Simulation summary

At the r2SCAN level, KOH·H2O (space group P21/c, no. 14) shows an rms atomic displacement of potassium per Cartesian direction at 298 K of 0.150 Å, an rms atomic displacement of oxygen per Cartesian direction at 298 K of 0.158 Å and an rms atomic displacement of hydrogen per Cartesian direction at 298 K of 0.181 Å.